According to r2SCAN+rVV10, the reaction HfCl* + 3 F* → Hf vacancy + HfF3Cl(g) at a top Hf atom (originally bonded to 6 F; already out on the surface, 6.3 Å from its lattice site) on surface-fluorinated monoclinic HfO$_{2}$($\bar{1}$11) (F coverage: 18.3 atoms/nm²) (in a rebuilt form of the surface, 1.31 nm² cell) (remark: not checked against measurements; the surface has many rebuilt forms, and lower ones may exist; the surface is metastable, as it has a lower form) has an energy required for desorption of the etch product of 2.56 eV.
According to RPBE//r2SCAN+rVV10, the ligand transfer F* + SiHCl(CH3)2 → Cl* + SiHF(CH3)2, which hands Cl to a top Hf atom (originally bonded to 6 F) on HfOF$_{2}$ in amorphous form (1.39 nm² cell) (remark: not checked against measurements; one site of one small amorphous model) has a binding energy of the reactant on the surface before reaction (negative if bound) of 0.41 eV, a net reaction energy including product desorption, relative to the separated reactants of -0.03 eV, a reaction energy to the adsorbed products, referenced to the separated reactants, excluding desorption of 0.19 eV and a ΔE$_{des}$ of the gaseous product of -0.22 eV.
According to PBEsol with a finer k-mesh on r2SCAN+rVV10 geometries, a shorted capacitor of wurtzite GaN (0001) between LaO-ended LaNiO3(001) electrodes (8 cation planes thick, cubic perovskite LaNiO3 strained to fit the film, single domain) (remark: the same calculation in HSE06 missed its lab check; an electrode reconstructed; an interface reacted; in GaN, electron barriers came out too high and hole barriers too low) has an electron Schottky barrier height with polarization pointing away from the interface of 1.23 eV, an E$_{C}$ − E$_{F}$ at the interface that the polarisation points towards of 0.34 eV, a hole barrier height for polarization directed away from the interface of 0.69 eV and a depth of the valence-band maximum below the electrode Fermi level (P toward the interface) of 1.59 eV.
At the RPBE on rescaled r2SCAN geometries level, the Si-Cl complex (substitutional Si and off-center substitutional Cl on two Ru sites) in Ru in P63/mmc (supercell of 96 sites, pair distance 3.16 Å, ideal sites 2.65 Å apart, no shared host neighbours, Cl with 3 neighbouring Ru) (remark: the same calculation in r2SCAN missed its lab check on indium's pairs in Cu and Ag; may include binding to the vacancy beside Cl; the interaction reaches far, so further shells and periodic images may matter) shows a binding energy (positive for attraction) of 0.292 eV.
According to HSE06, Pt migration by the interstitial mechanism in zinc-blende GaAs in F-43m (path: the lowest for long-range travel, charge 0) has a migration barrier of 0.54 eV.
According to harmonic transition-state theory on RPBE//rev-vdW-DF2, the surface reaction O$_{2}$(ad) → 2 O(ad) on Ir(111) with coadsorbed acetylacetonate (acac) at 3.1 nm⁻² (1.61 nm² cell, acac: acetylacetonate) (remark: the layer has a lower arrangement that the search missed; counts from the reactant's rearranged layer; the search may have missed a lower arrangement of the layer; any barrier to entering the layer is left out) has a log10 of the unblocked reaction probability per gas-surface encounter at 300 °C (no blocking by the layer) of -2.5.
At the r2SCAN+rVV10 level, a Zr atom (in C7H12NZr; bonded to H, N and 5 C, and to 2 O of the surface) of the adsorbed product of the step O-Zr(C5H5)(NMe2)2* → O-ZrH(C5H5)(NMe2)* + MeN=CH2 (earlier: ZrCp(NMe2)3 binds at O-H and loses NMe2 as HNMe2) on ($\bar{1}$11)-oriented monoclinic ZrO$_{2}$ after surface hydroxylation (4.5 × 10¹⁴ OH/cm² in bridging sites) (coverage 0.75 per nm²) (remark: the product may have lower forms) shows a z coordinate relative to the highest non-hydrogen atom of the slab without adsorbate of 1.1 Å.
At the harmonic transition-state theory on RPBE//rev-vdW-DF2 level, the cyclo[CH$_{2}$CH$_{2}$CH$_{2}$CH$_{2}$CH$_{2}$CH](a) → cyclo[CH$_{2}$CH$_{2}$CH$_{2}$CH$_{2}$CHCH](a) + H(a) step on a Mo$_{5}$Si$_{3}$(110) slab with Si termination (remark: the barrier may be too low, as DFT didn't follow the whole path) shows a lg(k$_{fwd}$/s⁻¹) at 200 °C of -1.1, a lg(k$_{fwd}$/s⁻¹) at 300 °C of 1.3, a lg(k$_{fwd}$/s⁻¹) at 400 °C of 3.0 and a lg(k$_{rev}$/s⁻¹) at 300 °C, site-normalised, unit coverages of 0.6.
At the rev-vdW-DF2 level, an ordered monolayer of the thiol C7H8S (R-SH → RS* + H*, R = benzyl, H* on a surface anion) on clean monoclinic HfO$_{2}$(001) (3.79 molecules per nm², 2 per cell) (remark: not checked against measurements; the surface may rebuild to a lower form) shows an average reaction energy per adsorbate (uncoated surface and gas as reference, negative = favourable) of -1.84 eV and a reaction energy per unit area relative to the uncoated surface and gas-phase molecules (negative = favorable) of -7.0 eV/nm².
At the HSE06 level, a Ge-vacancy complex in C in Fd$\bar{3}$m, no. 227 (charge +1, spin 1/2, about C2h symmetry, nucleus: C with 3 C at 1.51 to 1.52 Å and 1 Ge at 2.04 Å, 2.76 Å from the atom with the most spin, mean of 4 alike) shows a principal ¹³C hyperfine coupling constant of smallest magnitude of 16.4 MHz, a ¹³C hyperfine tensor eigenvalue with the second-largest absolute value of 16.7 MHz, a largest-magnitude principal value of the ¹³C hyperfine tensor of 43.2 MHz and a core-polarization contribution to the ¹³C isotropic hyperfine coupling constant of -9.86 MHz.
According to r2SCAN-D4/SMD//B3LYP-D4, the aqueous cleavage of the Si-H bond of SiH2(SiH3)-H (a cluster model of silicon) by NH2O⁻ (3 further explicit waters, etchant at 1 mol/L, associative path) (remark: this method missed its lab check) has a Δ‡G at 25 °C (greatest increase from the reactants or any preceding local minimum) of 57.4 kJ/mol and a log10 of the per-bond transition state theory rate in s⁻¹ at 25 °C in 1 M etchant of 2.7.
According to HSE06 on r2SCAN+rVV10 geometries, wurtzite ZnO with 25% Be on the cation sublattice ((0001) film at -3% biaxial strain, one quasi-random Zn36Be12O48 cell, lowest unconstrained path found for polarization reversal in 48 formula units) has a calculated VBM–CBM gap (at the transition state) of 3.35 eV.
At the TASK level, a Se vacancy with added H near the interface of amorphous Al$_{2}$O$_{3}$ on monolayer WSe$_{2}$ (1.6 Å into the monolayer WSe2 from interface 1) (remark: one site in one model; one charge is only metastable; includes a wider rearrangement of the stack; the same calculation in HSE06 missed its lab check) shows a Fermi level at the -1/-2 charge-state crossover, relative to the monolayer WSe$_{2}$ VBM of 2.17 eV.
At the rev-vdW-DF2 level, the band of the O-H stretch of weakly hydrogen-bonded OH bonded to Ga (one mode per cell) at the reacting site before the step O-H* + Si(OEt)4 → O-Si(OEt)3* + EtOH on amorphous InGaZnO$_{4}$ with 6.9 OH/nm² (1.2 nm² cell) (remark: not checked against measurements; one small patch, and a learned potential made the glass) shows an integrated IR absorption intensity per cell, polarised along the surface normal of 5.6 km/mol.
According to r2SCAN, C on B's site next to interstitial H in BN in F-43m (charge -2, C1 but nearly Cs symmetry) has a H-C bond distance at the defect site of 1.031 Å and a net μ$_{spin}$ of 0 μB.
According to r2SCAN, ordered P-for-N substitution (1 per 8 N sites) in TiN in Fm$\bar{3}$m, no. 225 (neutral Ti8N7P cell of symmetry Fm-3m, in tension along [100], other stresses relaxed) has a stored elastic energy at 1% elongation of 1.6 meV per atom, a stored elastic energy at 2.5% elongation of 9.2 meV per atom, a stored elastic energy at 5% elongation of 33.1 meV per atom, a stored elastic energy at 7.5% elongation of 67.7 meV per atom, a stored elastic energy at 10% elongation of 109.6 meV per atom and a stored elastic energy at 12.5% elongation of 155.2 meV per atom.
According to RPBE on rescaled PBEsol geometries, cleavage along the (001) plane of FePd in P4/mmm, no. 123 (L10 structure, cut between atomic planes 1.86 Å apart, with Fe outermost on one side and Pd on the other) (remark: not checked against measurements) has a relaxed work of separation W$_{sep}$ in the 1×1 surface cell (both surfaces combined) of 3.34 J/m2, a rigid decohesion energy (sum over both surfaces, no relaxation) of 3.39 J/m2 and a critical cleavage stress σ$_{c}$ for rigid separation, estimated at the PBEsol peak-stress opening of 23.3 GPa.
According to r2SCAN-D4/SMD//B3LYP-D4, the aqueous-phase scission of the Si-C linkage by H$_{3}$PO$_{4}$ in the Si(OSiH$_{3}$)(OH)$_{2}$-CH$_{3}$ cluster representing a low-κ SiCOH dielectric (3 further explicit waters, etchant at 1 mol/L, direct path with no adduct) (remark: this method missed its lab check; the change with temperature is unreliable; a lower path may exist) has a log10 of the per-bond transition state theory rate in s⁻¹ at 80 °C in 1 M etchant of -13.2 and a log10 of the per-bond transition state theory rate in s⁻¹ at 160 °C in 1 M etchant of -10.4.
At the r2SCAN+rVV10 with HSE06 band edges level, Al-site Hf in ordered AlSb$_{0.5}$As$_{0.5}$ in P$\bar{4}$m2, no. 115 (an ordered alloy, with the pure elements as reservoirs) (remark: not checked against measurements) shows a formation energy for E$_{F}$ in the middle of the band gap of 0.85 eV and a most stable charge state with the Fermi level at midgap of 1 e.
According to optB88-vdW//rev-vdW-DF2, the reaction Si2Cl6* → 2 SiCl3* on Si-terminated tetragonal MoSi2(112) precovered with 16.9 Si per nm² (1.24 nm² cell) (remark: the same calculation in rev-vdW-DF2 missed its lab check on clean surfaces' barriers; the surface itself rearranges; the layer rearranges into a lower form than its reference; the layer has a lower arrangement that the search missed; counts from the reactant's rearranged layer; a lower path, on which other bonds change too, may exist; DFT didn't follow the whole path) has an activation barrier relative to the adsorbed reactant of 0.78 eV.
According to PBEsol ΔSCF on r2SCAN+rVV10 geometries, a C atom (in a molecule with no bond to the surface; bonded to 2 H, C and Si) of intact adsorbed Si(nPr)(OMe)3 on trimethylsilylated α-cristobalite SiO$_{2}$(101) (2.4 OSiMe3/nm², 2.4 OH/nm²) (coverage 0.61 per nm²) (remark: not checked against measurements; one of several forms of this termination) has a core-level C 1s binding-energy shift (relative to C bonded to 2 H, C and Si in gaseous Si(nPr)(OMe)3) of -0.36 eV.
At the HSE06 level, a Si vacancy near the interface of SiO2 on Si0.75Ge0.25(001) strained to Si (2.2 Å into the Si0.75Ge0.25 from interface 1, at a site bonded to 1 Ge + 3 Si, Fermi level at the VBM of Si0.75Ge0.25, against Si) (remark: one site in one model; includes a wider rearrangement of the stack; not checked against measurements) shows a formation energy, charge state 0 of 1.90 eV.
According to HSE06 ΔSCF on r2SCAN geometries, an In atom (neighbours O at 2.11, 2.19, 2.19, 2.24, 2.24, 2.38 and 2.51 Å; nearest metal Ga at 3.19 Å; 3.24 Å from the defect) at interstitial H (charge +1; as a hydroxyl; nearest metals Ga at 2.3 Å, Ga at 2.4 Å, In at 2.5 Å, Ga at 3.0 Å and In at 3.0 Å) in a-In-Ga-O (cation ratio In:Ga = 1:2) (remark: not checked against measurements; a learned potential made the glass; without the cell's charged background, about 0.2 eV higher per unit of positive charge) has an In 3d chemical shift in binding energy, referenced to the average of all In sites in the defect-free film of 0.42 eV.
At the DD-r2SCAN level, a complex of a substitutional In atom and Li in an interstitial position in Ge (in its lowest form at each charge) shows a minimum principal component of the elastic dipole tensor for q = 0 (positive = expansive) of 7.5 eV, an intermediate eigenvalue of the elastic dipole tensor in charge state 0 (positive for lattice expansion) of 7.5 eV and a largest eigenvalue of the defect force-dipole tensor at charge 0 (positive when the defect expands the lattice) of 9.6 eV.